DFT (PBE) gives ordered Mg0.25Cd0.75S0.5Te0.5 in P3m1 a formation energy per atom of -0.68 eV atom⁻¹. MACE-MPA-0 (machine-learned potential) predicts that NbMoRuCo in Pmmm has a formation energy per atom of -0.01 eV atom⁻¹. RPBE gives Ba2SrTi3O9 in Amm2 (remark: doubtful: it includes the strain energy of another functional's geometry) a formation energy per atom of -2.90 eV atom⁻¹. DFT (PBE) gives Mg17La2Mn4 in Cm a formation energy per atom of 0.15 eV atom⁻¹. DFT (PBE) gives Sn3GeSi2 in Imm2 a formation energy per atom of 0.13 eV atom⁻¹. rev-vdW-DF2 gives Pt3SSe5 in P3m1 a formation energy per atom of -0.39 eV atom⁻¹. PET-OMat-S (machine-learned potential) gives CsLiSnN2 in P-4m2 a formation energy per atom of -0.04 eV atom⁻¹. vdW-DF gives InGa5SbAs5 in P3m1 (remark: doubtful: it includes the strain energy of another functional's geometry) a formation energy per atom of -0.25 eV atom⁻¹. DFT (PBEsol) predicts that PtAg in Pm has a formation energy per atom of -0.01 eV atom⁻¹. r2SCAN meta-GGA predicts that Sc2AgGeN4 in P-6m2 (remark: doubtful: it includes the strain energy of another functional's geometry) has a formation energy per atom of -0.67 eV atom⁻¹. DFT (PBE) predicts that LiMnF3 in Pccn has a formation energy per atom of -2.59 eV atom⁻¹. SevenNet-0 (machine-learned potential) gives W3VS4Te4 in P3m1 (remark: doubtful: it includes the strain energy of another functional's geometry) a formation energy per atom of -0.48 eV atom⁻¹. PBE+D4+SOC gives CsBr in P63/mmc (remark: doubtful: it includes the strain energy of another functional's geometry) a formation energy per atom of -1.89 eV atom⁻¹. Experiment gives CsBr (CsCl type, Pm-3m) a formation enthalpy of -2.1 eV/atom. DFT (PBE) predicts that ordered Ba0.5Ca0.5TiO3 in Imm2 has a formation energy per atom of -3.08 eV atom⁻¹. DFT-LDA gives Ti4CoNi3Si4 in Pm a formation energy per atom of -0.88 eV atom⁻¹. MACE-MPA-0 (machine-learned potential) predicts that Ni2HgGe in Fm-3m has a formation energy per atom of 0.11 eV atom⁻¹. DFT (PBE) predicts that LaInSeTe in R3m has a formation energy per atom of -1.26 eV atom⁻¹. MACE-MPA-0 (machine-learned potential) gives V2MnSi in Fm-3m a formation energy per atom of -0.28 eV atom⁻¹. PET-OMAD-S (machine-learned potential) predicts that a two-dimensional (2D) nanosheet of ordered NbS0.5Se1.5 has a formation energy per atom of -0.93 eV atom⁻¹. SCAN gives ordered Zr0.75Ti0.25O2 in Amm2 (remark: doubtful: it includes the strain energy of another functional's geometry) a formation energy per atom of -3.66 eV atom⁻¹. r2SCAN meta-GGA gives MgMnSSe in R3m (remark: not the ground state; doubtful: it includes the strain energy of another functional's geometry) a formation energy per atom of -1.26 eV atom⁻¹. MACE-MPA-0 (machine-learned potential) gives Cu6InSn in P4/mmm a formation energy per atom of 0.03 eV atom⁻¹. rVV10 gives B1 InN a formation energy per atom of 0.23 eV atom⁻¹. In the lab, InN (P63mc) shows a formation enthalpy of -4.8 kcal/mol (298 K). PBE+rVV10L predicts that ordered NiGe0.25Si0.75 in Pm (remark: doubtful: it includes the strain energy of another functional's geometry) has a formation energy per atom of -0.46 eV atom⁻¹.